Simulation summary

Task: estimate the PBEsol ΔSCF on r2SCAN+rVV10 geometries result for a surface Ni atom (bonded to 4 Si, and to 2 C of the adsorbate; 0.2 Å above the adsorbate-free surface's top heavy atom) beside intact adsorbed MgCp2 on pristine (010) facet of Pnma NiSi (smallest lattice constant b) (adsorbed at a surface density of 0.89 × 10¹⁴ per cm²) (remark: its lab check passed, but had no case like this; the thin slab distorts; the surface is metastable, as it has a lower form; partly dissociated, with a bond stretched by over 18%; at best metastable, as a reacted form is lower).
Answer: XPS chemical shift of Ni 2p3/2 from the substrate component -0.66 eV